Crystal & Symmetry & System & Method & Remark & Fermi velocity averaged over the Fermi surface [×10⁵ m/s] \\
\hline
HfCuGa & P63/mmc, no. 194 & cell and coordinates from the r²SCAN meta-GGA & GGA-PBEsol & the lattice has imaginary phonons at 295 K in one or more functionals & 4.76 \\
LaAg2Si2 & I4/mmm, no. 139 & cell and coordinates from the r²SCAN meta-GGA & HSE & - & 9.01 \\
PtSbS & P213, no. 198 & cell and coordinates from the r²SCAN meta-GGA & GGA-PBEsol & - & 3.83 \\
Sr2Rh5B4 & Fmmm & r2SCAN structure, axes a < b < c & LAK & - & 4.33 \\
D019 WIr3 & P63/mmc & r2SCAN structure & LAK & - & 5.37 \\
BaAu2Sb2 & P21/m & r2SCAN structure, axes b < a < c & r²SCAN with spin–orbit coupling & without dispersion, so weakly bound layers or chains may lie too far apart & 6.80 \\
α-nickel diarsenide & - & crystal structure from r²SCAN, cell edges a, b, c in order of increasing length & LAK & - & 3.85 \\
HfAuGa & P-6m2, no. 187 & cell and coordinates from the r²SCAN meta-GGA & r²SCAN with spin–orbit coupling & - & 4.38 \\
Pd2Al & Pnma & r2SCAN structure, axes b < a < c & HSE & - & 7.82 \\
Pd13Tl9 & P-3m1, no. 164 & cell and coordinates from the r²SCAN meta-GGA & HSE & - & 6.48 \\
stannite-type Cu2HgSnTe4 & - & cell and coordinates from the r²SCAN meta-GGA & GGA-PBEsol & without dispersion, so weakly bound layers or chains may lie too far apart; its Fermi surface is small, so slight doping could change this greatly; it has a gap, or nearly one, in some functional, so may be no metal & 4.01 \\
Mg3Au & P63cm, no. 185 & cell and coordinates from the r²SCAN meta-GGA & r²SCAN with spin–orbit coupling & - & 8.69 \\